Calculated properties

According to r²SCAN+rVV10, the reaction P (adatom) + Si (top layer) → P (top layer) + Si (adatom) (incorporation of an adatom) on clean Si(001)-(2×1) under +3.0% biaxial strain (2.51 nm² slab cell) (remark: not checked against measurements; a bare dimer is flat rather than buckled in some state; its electronic state is in doubt; on this stretched face a flat dimer may be lower) has an incorporation energy (negative if favourable) of -0.31 eV.
At the B2GP-PLYP-D3(BJ)//ωB97X-D3(BJ) level, the gas-phase dissociative electron attachment e⁻ + AsH(vinyl) → As(vinyl) + H⁻ (remark: not checked against measurements) shows a thermodynamic energy threshold E_thr at 0 K of 2.33 eV.
According to CCSD(T)//ωB97X-D3(BJ), the gas-phase dissociation Hdmap → CH3CH(CH2)OH + NMe2 (parent molecule: 1-dimethylamino-2-propanol) (remark: not checked against measurements) has a dissociation energy at 0 K of 3.49 eV.
At the r²SCAN-D4/SMD//B3LYP-D4 level, the Ga-O bond-breaking step in the aqueous HCl etching of In, Ga, Zn or Sn oxide (e.g. IGZO or ITO, modeled by the Ga(OH)₂(H₂O)-OIn(OH)₂(H₂O) cluster) (3 additional explicit water molecules, 1 M preassociated etchant, incoming ligand binds to the metal first) (remark: this method missed its lab check; includes the metal's uptake of water; the metal may hold too few waters; forms with a further bridge, which can be much lower, were left out) shows a free energy of the pre-reaction complex with respect to the isolated reactants at 25 °C of -93.3 kJ mol⁻¹, a relative Gibbs energy ΔG of the intermediate (bond uncleaved, incoming non-water group bound to the metal, 25 °C, separated reactants as zero) of -79.5 kJ mol⁻¹ and a Gibbs free energy change from the separated reactants to the product complex at 25 °C of -66.3 kJ mol⁻¹.